Ga1 K1 Mg2 O4 (I-42m) was studied in optPBE-vdW, where its mean electron effective mass equals 0.35 electron masses.

Within HSE, Hg2 Pb1 Se5 Zn2 (I-4m2) is found to have a calculated smallest direct gap of 1.272 eV.

cubic SnTe (ε_[110] = +3%, uniaxial) was studied in GGA-PBEsol, where its density equals 6.558 g/cm³, its mean distance to the nearest neighbour equals 3.135 Å, its shortest distance from Sn to its first shell of neighbours equals 3.135 Å, its longest distance from Sn to its first shell of neighbours equals 3.156 Å and its mean transverse strain equals -0.893 %. In the lab, unstrained SnTe (cubic, Fm-3m) shows a density of 6.445 g/cm³ (298 K).

Au1 La1 Si1 Zn2 (Imm2) (fixed LaAuZn2Ge cell) was studied in optB88-vdW, where its calculated band gap equals 0.0 eV.

Within HSE, Si1 Ta1 (Cmcm) is found to have a calculated band gap of 0.0 eV.

Al1 In1 S2 (C2/c) (fixed InAlSe2 cell) was studied in r2SCANh, where its calculated smallest direct gap equals 1.554 eV.

InGaAlBN4 (I-4) was studied in RPA@r2SCAN, where its formation energy equals -0.6 eV per atom.

C1 Si1 (P-6m2) was studied in GFN1-xTB (tight binding), where its density of states within about 0.2 eV of the Fermi level equals 0.402 states/eV per atom, its mean Fermi velocity equals 5.725 10⁵ m/s and its energy relative to the P63mc structure equals 1350 meV/atom.

Within HSE, Sn2 Zn1 Zr1 (P4/mmm) (at 1.5 GPa) (remark: without LO-TO splitting) is found to have a highest zone-center phonon frequency of 191 cm⁻¹.

Al4 As1 P2 Sb1 (P3m1) was studied in LDA, where its volume equals 23 Å³ per atom.

Cu2 In2 O1 S3 (Cm) was studied in r²SCAN, where its volume equals 20 Å³ per atom.

Cs2 Mg1 Pb1 S4 (I-42m) was studied in GGA-PBEsol, where its volume equals 29 Å³ per atom.

Ba3 Ni1 O4 (I4/mmm) was studied in PET-MAD-S 1.6 (machine-learned potential), where its bulk modulus equals 90 GPa.

Within HSE06+D3(BJ), Cl5 Ga1 H2 (P1) is found to have a lowest optical phonon at the zone centre (negative if imaginary) of 43.18 cm⁻¹.

Al1 Mn1 (Pm-3m) was studied in HISS, where its net magnetic moment equals 1.9 μB per atom.

Within r²SCAN, Mg3 O5 Zn2 (R-3m) is found to have a volume of 9 Å³ per atom.

Ga3 Pt1 Ta2 (R-3m) was studied in HISS, where its volume equals 15 Å³ per atom.

C4 Mo1 Nb1 Si2 (P3m1) (at 4 GPa) was studied in GGA-PBEsol, where its density of states within about 0.2 eV of the Fermi level equals 0.457 states/eV per atom.

Within r²SCAN, In1 Mn2 Rh1 (F-43m) (remark: not the ground state) is found to have a formation energy of -0.3 eV per atom.

MgZn3S2Se2 (Pm) was studied in GGA-PBEsol, where its formation energy equals -0.9 eV per atom.

F6 N1 O2 Ru1 (Cmmm) (at 6 GPa) was studied in CHGNet 0.3.0+D3(BJ) (machine-learned potential) (remark: without LO-TO splitting), where its highest zone-center phonon frequency equals 2448 cm⁻¹.

Within HSE, Al2 C4 Mo1 Ti5 (P3m1) is found to have a formation energy of -0.9 eV per atom.

Within GGA-PBEsol, Cs3 Rb1 Te2 (P-4m2) is found to have a lowest optical phonon at the zone centre (negative if imaginary) of 38.30 cm⁻¹, a mean electronic relative permittivity of 3.625 and a long-wavelength refractive index (mean over directions) of 1.904.

Within SCAN, Al2 Mo2 Ti1 (P4/mbm) is found to have a formation energy of -0.3 eV per atom.